Simulation summary

With r2SCAN+rVV10, we obtain for a sheet of GeSSe [P2_1/c, #14] (number of layers: 2) a calculated smallest direct gap of 2.491 eV.